DFT results

An O atom (bonded to H and C) of intact adsorbed HCOOH on clean InP(110) surface (θ = 0.68 nm⁻²) was studied in r2SCAN+rVV10, where its bond length O-H equals 1.02 Å, its bond length O-C equals 1.30 Å and its height above the adsorbate-free surface's top heavy atom equals 2.3 Å. An O atom (in OH; bonded to H, and to Si of the surface; donating an H bond to N) of reacted HCOOH (split into OH (on Si) and CHO (on N and Si)) on bare β-Si3N4(0001) (coverage 0.67 per nm²) was studied in r2SCAN+rVV10 (remark: the surface is metastable, as it has a lower form; other products may be lower), where its bond length O-H equals 0.99 Å, its bond length O-Si (to the surface) equals 1.60 Å, its hydrogen-bond length from H to its acceptor (donated to N) equals 1.81 Å and its height above the adsorbate-free surface's top heavy atom equals 1.1 Å. Within r2SCAN+rVV10, an O atom (bonded to H and O; donating an H bond to O) of intact adsorbed H2O2 on bare monoclinic ZrO2(-111) (coverage 0.75 per nm²) (remark: at best metastable, as a reacted form is lower) is found to have a bond length O-H of 0.99 Å, a bond length O-O of 1.45 Å, a hydrogen-bond length from H to its acceptor (donated to O) of 1.73 Å and a height above the adsorbate-free surface's top heavy atom of 1.6 Å. Within r2SCAN+rVV10, a surface O atom (bonded to H and Si, and to Al of the adsorbate; 0.1 Å below the adsorbate-free surface's top heavy atom) beside the adsorbed product of the step O-AlEt2* → O-AlHEt* + CH2=CH2 (earlier: AlEt3 monomer binds at O-H and loses Et as C2H6) on low-cristobalite SiO₂ (101) facet terminated by single silanols at 4.9/nm² (θ = 0.61 nm⁻²) (remark: the product may have lower forms) is found to have a bond length O-H of 0.97 Å, a bond length O-Si of 1.69 Å and a bond length O-Al (to the adsorbate) of 1.99 Å. Within r2SCAN+rVV10, a surface O atom (bonded to H and Hf, and to Fe of the adsorbate; accepting an H bond from O; 0.1 Å above the adsorbate-free surface's top heavy atom) beside the adsorbed product of the step Fe(CO)5 → Fe(CO)4* + CO on hydroxylated monoclinic HfO2(-111), with 2.3 terminal OH and 2.3 bridging OH per nm² (coverage 0.76 per nm²) (remark: the product may have lower forms) is found to have a bond length O-H of 0.97 Å, a bond length O-Hf of 2.21 Å, a bond length O-Fe (to the adsorbate) of 2.06 Å and a hydrogen-bond length from H to its acceptor (accepted from O) of 1.81 Å.